crystal  space group  system  theory  result
Cs3KW2S8  Pbcn  (010) surface, against: water  HSE06, as a correction to r²SCAN+rVV10  ionisation energy by HSE06 5.39 eV; electron affinity by HSE06 2.48 eV
monoclinic thallium metavanadate  P2$_{1}$/m, no. 11  -  r2SCAN  bulk modulus 27 GPa
monoclinic TiNb$_{3}$N$_{6}$  P2$_{1}$/m, no. 11  neutral nitrogen monovacancy  r2SCAN  change of the net moment by a vacancy 0.00 μB
CsK3Lu4Hf4O16  C2/m  -  r2SCAN  magnetic moment 0.00 μB per atom
triclinic HgCd$_{15}$Ge$_{16}$N$_{32}$  P1, no. 1  -  r²SCANh  volume 13.0 Å³ per atom
Cu2SiSe3  Cc  -  the study of doping limits (r²SCAN, against HSE06's band edges)  p-type doping limit above the valence-band top -0.57 eV; n-type doping limit below the conduction-band bottom 0.73 eV
cubic VFeSn(100) surface  F$\bar{4}$3m, no. 216  -  r2SCAN  surface energy 1.53 J/m²
orthorhombic KLaCu$_{2}$Sb$_{2}$S$_{6}$  Pmn2$_{1}$, no. 31  -  r²SCAN+rVV10  formation energy -0.97 eV per atom
monoclinic W$_{3}$TeS$_{5}$  C2/m, no. 12  -  DD-RSH-CAM with spin-orbit coupling  computed band gap 1.21 eV
orthorhombic BaLaY$_{2}$Pt$_{4}$  Pmmn, no. 59  -  r2SCAN  bulk modulus 67 GPa
orthorhombic LiY$_{8}$Cu$_{3}$P$_{4}$O$_{8}$  Aem2, no. 39  -  HSE06  computed band gap with spin-orbit coupling 1.00 eV
monoclinic RuIr$_{8}$(NH$_{3}$)$_{2}$(AsS)$_{8}$(S$_{2}$)  P2$_{1}$/c, no. 14  -  HSE06  computed band gap 1.35 eV
tetragonal HgCdTe$_{2}$  I$\bar{4}$2d, no. 122  -  HSE06  computed least direct gap 0.75 eV; computed band gap with spin-orbit coupling 0.45 eV
tetragonal germania  I4/m, no. 87  silver interstitial  r2SCAN  volume that one added Ag atom takes up 7.6 Å³; change of the cell's net moment with one Ag atom added 0.00 μB
tetragonal ScSiSe  P4/nmm, no. 129  -  r²SCAN+rVV10  density 4.52 g/cm³; energy above competing phases 142 meV/atom; cohesive energy 5.07 eV/atom; states at Fermi level 0.36 per eV per atom
Mn5O8  C2/m  (31-1) surface, on: cation  r²SCAN+U  adsorption energy of CO on a metal or metalloid ion -0.54 eV; adsorption energy of H2O on a metal or metalloid ion -0.95 eV; adsorption energy of CO on a metal or metalloid ion less that of H2O 0.41 eV
NaBiSiO5  Pna21  -  r2SCAN  shear modulus 42 GPa; Young's modulus 98 GPa
monoclinic CsRbCa$_{2}$TiTa$_{2}$O$_{10}$  P2$_{1}$, no. 4  -  r2SCAN  magnetic moment 0.00 μB per atom
orthorhombic Ag$_{2}$UW$_{2}$O$_{10}$  Pnma, no. 62  -  HSE06  computed least direct gap 2.77 eV
cubic Ta$_{4}$NiRuC  F$\bar{4}$3m, no. 216  -  r2SCAN  magnetic moment 0.00 μB per atom
trigonal CsSc$_{2}$S$_{3}$(01$\bar{1}$2) surface  P$\bar{3}$m1, no. 164  -  LDA  work function 2.86 eV
trigonal Hg$_{4}$Ti$_{2}$Te$_{3}$S  P$\bar{3}$m1, no. 164  -  r2SCAN  density 7.72 g/cm³; cohesive energy 2.66 eV/atom; states at Fermi level 0.27 per eV per atom
trigonal Sc$_{4}$Se$_{3}$SCl$_{4}$  P3m1, no. 156  -  r²SCAN+D4  density 3.30 g/cm³
rhombohedral RuPt(0001) surface  R$\bar{3}$m, no. 166  slab: large  RPBE  adsorption energy of H by RPBE -0.01 eV